CaIr3P2 (space group C2/m) was studied in DFT-r2SCAN, where its Fermi-level DOS including spin-orbit effects equals 0.32 per eV per atom and its E_coh (SOC) equals 5.46 eV/atom.
In3IBr2 (space group I4/mmm) was studied in r2SCAN+rVV10, where its ab-plane hole mass equals 0.20 m₀ and its hole effective mass along c equals 0.87 m₀.
In3GaSn (space group P21/m) was studied in DFT-r2SCAN, where its bandwidth of hyperbolic dispersion equals 0.00 eV and its mean imaginary dielectric constant ε₂ due to interband transitions at wavelengths of 800 to 2500 nm equals 99.
langasite-type Sr3Fe3TaSi2O14 was studied in r2SCAN+U, where its effective mass of electrons equals 13.00 m₀.